First-principles data

compound & symmetry & system & method & remark & hole effective mass (harmonic mean over directions) [m0] \\
\hline
InScN$_{2}$ & C2/m & - & DFT-PBEsol & - & 0.522 \\
RbKH4N2 & Pm & - & DFT-PBEsol & doubtful & 1.464 \\
λ-Ta2O5 & Pbam & at 10 GPa & PW91 & - & 1.708 \\
β-Si3N4 & P63/m & +2.25% biaxial strain in the (11-20) plane & PBE+D3 & - & 1.014 \\
AlInSc$_{2}$O$_{6}$ & R3 & (0001) in-plane biaxial strain of -1% & DFT (LDA) & - & 1.513 \\
Al$_{2}$YLaO$_{6}$ & P4/mmm & - & DFT-r2SCAN & doubtful & 0.863 \\
CuNa$_{2}$CsS$_{2}$ & P4mm & - & DFT (LDA) & - & 0.966 \\
WSSe & - & atomically thin sheet, uniaxial strain of +4% parallel to the shortest primitive vector & GFN1-xTB (tight binding) & doubtful & 0.710 \\
bulk Janus 3R-MoSSe & - & (0001) in-plane biaxial strain of -1% & GLLB-SC & - & 0.869 \\
SrCdNF & R3m & - & DFT-PBEsol & doubtful & 0.685 \\
β-K2CO3 & C2/c & - & rev-vdW-DF2 & doubtful & 4.373 \\
MnCdTe$_{2}$ & Cm & - & vdW-DF2 & doubtful & 0.316 \\